Simulation summary

According to r2SCAN+rVV10, a C atom (bonded to O and 2 C, and to Pt of the surface) of intact adsorbed acetylacetone (enol) on adsorbate-free Pt(111) (adsorbate coverage of 0.94 per nm²) has an interatomic distance between bonded C and O atoms of 1.37 angstrom, a min. C-C bond distance of 1.50 angstrom, a length of the longest carbon–carbon bond of 1.51 angstrom, a carbon–platinum bond distance to the surface of 2.13 angstrom and a perpendicular height above the outermost heavy atom of the adsorbate-free substrate of 2.1 angstrom.

At the r2SCAN+rVV10 level, a C atom (bonded to O and Mo; one of 5 alike) of intact adsorbed Mo(CO)6 on pristine monoclinic HfO₂(001) (adsorbate coverage of 0.95 per nm²) (remark: the surface is metastable, as it has a lower form; a bond of the surface opens) shows an interatomic distance between bonded C and O atoms of 1.14 angstrom, an interatomic distance between bonded C and Mo atoms of 2.06 angstrom and a perpendicular height above the outermost heavy atom of the adsorbate-free substrate of 3.0 angstrom.

According to r2SCAN+rVV10, a C atom (in C6MoO6; bonded to O and Mo; one of 2 alike) of reacted Mo(CO)6 (split into C5MoO5 (on Ta) and CO (on Ta)) on bare θ-TaN(0001), ending in Ta (adsorbate coverage of 1.12 per nm²) (remark: the surface is metastable, as it has a lower form; other products may be lower) has an interatomic distance between bonded C and O atoms of 1.14 angstrom, an interatomic distance between bonded C and Mo atoms of 2.05 angstrom and a perpendicular height above the outermost heavy atom of the adsorbate-free substrate of 3.9 angstrom.

At the PBEsol at r2SCAN's lattice level, a complex of a Mg-on-Al substitution and a C-on-O substitution (MgAl–CO) in α-Al₂O₃ (R-3c, no. 167) (q = 0, point group C1) shows a bond length r(C–O) in the defect centre of 1.578 angstrom.